DFT results

Within r2SCAN on HSE06 geometries, a carbon-for-oxygen substitution (C(O)) in HfO2 (Pca2_1) (charge +1, spin 1/2, on the O site with 4 Hf at a mean 2.18 Å, about C1 symmetry, nucleus: O with 1 C at 1.44 Å and 4 Hf at 2.13 to 2.74 Å, 1.44 Å from the atom with the most spin) (remark: the electron may be partly the host's own; in a test radical the isotropic part was over 25% off the all-electron value) is found to have a ¹⁷O Fermi contact term of -22.0 MHz and a ¹⁷O anisotropic HFCC A_aniso (A∥ = A_iso + 2A_aniso) of -17.0 MHz.
C on O's site next to a vacancy of O in alpha-Al2O3 (R-3c) (charge +1, spin 1/2, about C1 symmetry, nucleus: O with 4 Al at 1.81 to 2.06 Å, 2.55 Å from the atom with the most spin) was studied in r2SCAN on HSE06 geometries (remark: in a test radical the isotropic part was over 25% off the all-electron value), where its ¹⁷O Fermi contact term equals -16.8 MHz and its ¹⁷O anisotropic HFCC A_aniso (A∥ = A_iso + 2A_aniso) equals -4.60 MHz.
Within HSE06, the vacancy–hydrogen complex (Vac(Si)–H(i)) in alpha-quartz SiO2 (P3_221) (charge +1, spin 1, about C1 symmetry, nucleus: O with 1 O at 1.21 Å, part of the defect, 1.21 Å from the atom with the most spin) is found to have a ¹⁷O Fermi contact term of -35.1 MHz, a ¹⁷O anisotropic HFCC A_aniso (A∥ = A_iso + 2A_aniso) of 44.9 MHz, a quadrupolar coupling constant χ of oxygen-17 of -8.69 MHz, a ηQ of 0.02, a N↑ − N↓ in the atom's Voronoi cell of 0.960 electrons and a PAW-sphere s spin population of the atom of 0.014 electrons.